[DFT (PBE)] Ga3P2As (Imm2), (010) surface, 17.8 Å film: valence band maximum below the vacuum level = 5.1 eV
[DFT (PBE)] Ga5Mo2 (P4/mbm): electronic DOS in a window of about ±0.4 eV centered on the Fermi energy = 0.491 states/eV per atom
[DFT-LDA] SnSb2Te4 (R-3m), 2D form, 1 layer: EA = 4.5 eV
[GFN1-xTB (tight binding)] ordered Si1.5Ge0.5C (P2_1): electronic DOS in a window of about ±0.4 eV centered on the Fermi energy = 0.128 states/eV per atom
[DFT-LDA] CaAs2O6 (P-31m), Sn substituting for As, 1 in 6: total magnetic moment per cell = 1 Bohr magnetons, maximum spin magnetic moment on a single atom = 0.068 Bohr magnetons
[MS2] CuPt-ordered In0.5Ga0.5P (remark: doubtful: it includes the strain energy of another functional's geometry): E_form = -0.3 eV per atom
[DFT (PBEsol)] L12 Au3Ni, (111) surface, 9.1 Å film (remark: doubtful): electronic DOS in a window of about ±0.2 eV centered on the Fermi energy = 0.757 states/eV per atom
[PBE0@PBE] ordered GeS0.5Te0.5 (Cm), (010) surface, 8.0 Å film: calculated smallest valence-to-conduction band gap at the same k-point = 1.878 eV